When the (2 1 1) antiperovskite Er₃InN surface is calculated with r²SCAN, the WF is 2.95 eV.

We ran HSE on Rb2ErCl5 in Pnma (remark: 4f levels left out) and found that its calculated direct band gap is 6.25 eV and its calculated energy gap including spin-orbit interaction is 6.22 eV.